With DFT-PBEsol, we obtain for BaFe4B4 in P42/n a shear modulus G of 115 GPa and a modulus of elasticity in tension of 284 GPa.

Calculations on Zn3Si8N10 in P21/m with DFT-r2SCAN yield a shear modulus G of 62 GPa and a modulus of elasticity in tension of 146 GPa.